Simulation summary

Crystal & Space group & Method & Hill shear modulus [GPa] & VRH Young's modulus [GPa] & C$_{11}$ [GPa] & C$_{12}$ [GPa] & C$_{13}$ [GPa] & C$_{33}$ [GPa] \\
\hline
MgBi2O6 & P-31m & PET-OMAD-S (machine-learned potential) & 38.39 & 101.0 & 200.0 & 122.0 & 64.11 & 74.31 \\
LaIrH$_{6}$ & R$\bar{3}$m & MACE-MPA-0 (machine-learned potential) & 35.16 & 90.12 & 133.1 & 38.85 & 39.89 & 116.5 \\